Simulation summary

baddeleyite-type HfO2, Sn–N complex (Sn_Hf–N_i), charge +2, spin 1/2, about C1 symmetry, nucleus: O with 1 N at 1.37 Å and 3 Hf at 2.24 to 2.41 Å, 1.37 Å from the atom with the most spin | HSE06 | isotropic hyperfine interaction with the oxygen-17 nucleus: -13.6 MHz | anisotropic ¹⁷O hyperfine coupling constant b (A∥ = a + 2b): -20.7 MHz | oxygen-17 quadrupole coupling constant (QCC): -12.0 MHz | EFG asymmetry parameter η: 0.37 | ∫(ρ↑ − ρ↓) dV over the atom's Voronoi cell: 0.105 electrons | site-projected net spin of s character (PAW sphere): 0.002 electrons